Computed values

Crystal; Case; Theory; Remark; Solution energy (taking up HF and NH3 and giving off H2O) [eV per N]; Vacuum-level step change ΔΔE_vac (doped minus undoped, dopant side minus opposite side) [eV]
slab model of the tetragonal HfO2 (101) surface (P42/nmc, free-standing, 6 cation layers); indexed on a 3.6 × 3.6 × 5.2 Å cell, bare, doped with 1 N for O and 1 F for O per 45 Å² cell, dopants in the outermost cation layer; r²SCAN on r²SCAN+rVV10 geometries; "not checked against measurements; the doped film is only metastable"; 1.097; -0.31